DFT results

KIO2F2 (potassium difluoroiodate) (space group Pca21) / HSE06 / ΔH_f: -1.45 eV/atom [experiment: formation enthalpy = -876.6 kJ/mol, or -1.514 eV/atom (single crystal, 298 K)]
Nb2FePtSn2 (space group I-42d) / LDA / ΔH_f: -0.40 eV/atom
Y3Au2Al7 (space group R-3m) / MS-B86bl / ΔH_f: -0.66 eV/atom
Co6NiAgCu4 (space group Cm) / r2SCAN+rVV10 (remark: doubtful: it includes the strain energy of another functional's geometry) / ΔH_f: 0.18 eV/atom
MgCu2SiSe3Te (space group Cm) / r2SCAN+SOC / ΔH_f: -0.55 eV/atom
Ir4As4TeSe3 (space group R3) / r²SCAN / ΔH_f: -0.58 eV/atom
In2AuCoSb2 (space group R-3m) / HSE06 (remark: doubtful: it includes the strain energy of another functional's geometry) / ΔH_f: 0.02 eV/atom
Sc3Mn2PdGe3 (space group Amm2) / MACE-MPA-0 (machine-learned potential) (remark: not the ground state) / ΔH_f: -0.71 eV/atom
Co4Cu3 (space group R-3m) / PET-OMat-S (machine-learned potential) / ΔH_f: 0.07 eV/atom
V5WRu4 (space group P4/mmm) / GGA-PBEsol / ΔH_f: -0.22 eV/atom
Sr3Mg2 (space group P4/mmm) / MS-PBEl (remark: doubtful: it includes the strain energy of another functional's geometry) / ΔH_f: -0.02 eV/atom
NaBaSr3Ta3O12 (space group R-3m) / HSE06 / ΔH_f: -2.96 eV/atom